Computed values

When the band of the umbrella of CH3 bonded to C (mixed with the wag of CH2 bonded to C and N; 3 modes per cell) at the reacting site after the step O-SiMe3* + SiH2(NEt2)2 → O-SiH2(NEt2)* + SiMe3(NEt2) (earlier: SiMe3(NMe2) binds at O-H and loses NMe2 as HNMe2) on (101) surface of α-cristobalite SiO2 with 4.9 Q³ silanols/nm² (1.6 nm² cell) is calculated with PBEsol (remark: not checked against measurements; the product may have lower forms), the infrared intensity I⊥ (per cell, field perpendicular to the surface plane) is 23 km/mol.